Calculated properties

compound, symmetry, case, theory, remark, result, measured
InAl3As4, Cm, +2% uniaxial strain along [001], WC, -, theoretical band gap Eg 1.0 eV, -
MnCoPtNi, Pmmm, "biaxially strained by +3% in the (001) plane, cell otherwise fixed", PBE, -, average DOS within approximately ±0.2 eV of the Fermi level 1.217 states/eV per atom; average Fermi velocity 2.665 10⁵ m/s; spin polarization around the Fermi energy -9.19 %; largest single-site spin moment (m_max) 3.237 Bohr magnetons, -
W2Mo2S7Se, -, "sheet, +0.5% biaxial strain in its plane", Stillinger-Weber (force field), -, elastic strain energy 0.637 meV/atom; average in-plane stress (tensile positive) 0.704 N/m, -
21R-carborundum, -, ε_biax = +1.2% in the (0001) plane, PBE, -, direction-averaged hole mass mh (harmonic mean) 0.608 m_0; elastic strain energy 5.241 meV/atom; half-trace of the in-plane stress tensor (compression negative) 6.595 GPa, "unstrained SiC (alpha, wurtzite, P63mc): hole mass 1 m_e (300 K)"
MgZnAl4S8, F-43m, on the lattice of MgZnAl4Se8, PBEsol, -, frequency of the lowest Γ-point optical mode (negative values denote imaginary frequencies) 97.21 1/cm, -
Bi2Sb2S3Te3, Cm, +0.75% strain applied along the [010] axis, PBE+D3(BJ), -, volume per atom 29 Å³/atom, -
ordered Ga0.25Al0.75N, Cm, ε_biax = -0.75% in the (001) plane, PBEsol, -, electron effective mass m* 0.28 m_0, -
SnZnTe2, -, 2D sheet, r2SCAN, -, electron effective mass m* 0.32 m_0, -
ZrTi3O8, Cm, -, PET-OMat-S (machine-learned potential), -, volume per atom 13 Å³/atom, -
hexagonal zinc(II) sulfide, -, -, GW (G0W0 from PBE), -, "theoretical direct gap Eg,dir 3.221 eV", "band gap 3.91 eV (2H, 2 K, gap at Gamma)"
ordered Zr0.5Hf0.5O2, P4/mmm, -, PBE, -, formation energy per atom -3.5 eV atom⁻¹, -
InGa3N2As2, Pm, +0.5% strain applied along the [010] axis, PBE, -, lattice constant a 6.164 Å; length of lattice vector b 3.726 Å; unit cell dimension c 6.448 Å; calculated density 5.627 g/cm^3; mean nearest-neighbour distance 2.126 Å; distance from indium to the closest atom in its first coordination shell 2.295 Å, -
HfNb3O8, P-4m2, at 12 GPa, PBE, -, volume per atom 12 Å³/atom, -
VMoSeTe3, P-3m1, -, rev-vdW-DF2, -, calculated density 7.038 g/cm^3; mean nearest-neighbour distance 2.653 Å; lattice constant a 3.491 Å; unit cell dimension c 27.21 Å; mean bond length between the V site and its 6 nearest neighbours 2.684 Å, -
TiMnS4, P21/c, -, MACE-MPA-0 (machine-learned potential), -, formation energy per atom -0.7 eV atom⁻¹, -
ZrW4Ti3Si8, Pm, -0.75% strain applied along the [100] axis, PBE, -, longest Si bond length in the first coordination shell 3.019 Å; average strain perpendicular to the loading direction 0.244 %, -
Ti4AlCN4, R3m, -, PET-OMat-S (machine-learned potential), -, G_VRH 145.6 GPa; VRH-averaged elastic modulus E 367.1 GPa; second-order elastic constant C11 461.2 GPa; second-order elastic constant C12 154.4 GPa; second-order elastic constant C13 149.6 GPa; second-order elastic constant C33 470.8 GPa, -
Cu4In3AlO8, C2/m, ε_biax = +0.75% in the (001) plane, PBEsol, -, longest Cu bond length in the first coordination shell 1.872 Å; strain along the (001) plane normal -0.754 %, -
MnNiF4, Cmmm, -, PBEsol, without LO-TO splitting, top zone-centre optical mode 441 1/cm, -
MgLi, Pm-3m, in the MgAu lattice, r2SCAN, -, average DOS within approximately ±0.2 eV of the Fermi level 0.362 states/eV per atom; average Fermi velocity 9.695 10⁵ m/s, -
Hf2NbTiO8, P-42m, -, CHGNet 0.3.0 (machine-learned potential), -, compression modulus 210 GPa, -
Ba3Ti2SnO9, Cmmm, ε_biax = -0.75% in the (010) plane, rigid-ion Morse (force field), -, volume per atom 13 Å³/atom, -
Rb4PtPdF12, R-3m, ε_biax = -1.6% in the (0001) plane, PBE, -, volume per atom 19 Å³/atom, -
rock-salt HgTe, Fm-3m, -, LDA, -, second-order elastic constant C44 17.57 GPa; Poisson's ratio (Voigt–Reuss–Hill average) 0.342; longitudinal sound speed in the polycrystalline material 3.085 km s⁻¹; transverse acoustic velocity vT in polycrystalline form 1.513 km s⁻¹; θD from elastic constants 169.8 K, "HgTe (F-43m): Poisson's ratio 0.35 (290 K, Hill average from single-crystal stiffnesses), longitudinal speed of sound 2.76 km/s (298 K), Debye temperature 138 K"
ordered InSe0.25S0.75, P-3m1, ε_biax = +1% in the (0001) plane, r2SCAN+D3(BJ), -, lattice constant a 3.948 Å; unit cell dimension c 32.68 Å; calculated density 4.777 g/cm^3; mean nearest-neighbour distance 2.561 Å; distance from sulfur to the closest atom in its first coordination shell 2.539 Å; longest S bond length in the first coordination shell 2.539 Å, -
CrFeCoSi, F-43m, at 20 GPa, PBE, -, average DOS within approximately ±0.2 eV of the Fermi level 0.879 states/eV per atom; average Fermi velocity 1.733 10⁵ m/s; spin polarization around the Fermi energy 9.93 %; largest single-site spin moment (m_max) 2.072 Bohr magnetons, -
In3GaP2As2, P-4m2, -, PBEsol, -, compression modulus 63 GPa, -
AuCu3-type ThSn3, Pm-3m, -2% biaxial strain in the (001) plane, rSCAN, -, average DOS within approximately ±0.2 eV of the Fermi level 0.656 states/eV per atom; average Fermi velocity 6.204 10⁵ m/s; half-trace of the in-plane stress tensor (compression negative) -1.258 GPa, -
GeSSe, P21/m, -, PBE+D3(BJ), doubtful, average DOS within approximately ±0.2 eV of the Fermi level 0.118 states/eV per atom, -
C (carbon), -, "2D sheet, -2% in-plane uniaxial strain perpendicular to the shortest lattice vector", PBEsol, -, frequency of the lowest Γ-point optical mode (negative values denote imaginary frequencies) 871.7 1/cm, -
TaNbRu6, P4/mmm, -, r2SCAN, -, lattice constant a 3.876 Å; unit cell dimension c 7.752 Å; calculated density 12.55 g/cm^3; mean nearest-neighbour distance 2.740 Å; distance from niobium to the closest atom in its first coordination shell 2.741 Å; longest Nb bond length in the first coordination shell 2.742 Å, -
SrPd2AsBi, I4mm, -, LAK, -, theoretical band gap Eg 0.0 eV, -